According to DFT (r2SCAN), Pr₅Co₂B₆ (R3̄m) has a real dielectric function ε1(633 nm) of 14 and an imaginary part of the dielectric constant at a wavelength of 633 nm of 27.
At the DFT (r2SCAN) level, LaNiBC (P4/nmm) shows a 450 nm reflectance of 42 %, a 550 nm reflectance of 43 %, a 633 nm reflectance of 45 % and a 650 nm reflectance of 45 %.
According to hybrid DFT (HSE06), ordered Hg₀.₂₅Cd₀.₇₅Br₂ (R3̄m) has a calculated min. direct gap of 2.93 eV, a calculated energy gap including spin-orbit interaction of 2.84 eV and a calculated lowest direct bandgap including spin-orbit interaction of 2.84 eV.
According to DFT (r2SCAN), Y4PdIn12 (Im-3m) has an absorption cross section per unit volume of a small sphere in water from 400 to 700 nm of 13 μm²/μm³ and an absorption cross section per unit volume of a small sphere in water from 700 to 1350 nm of 3.6 μm²/μm³.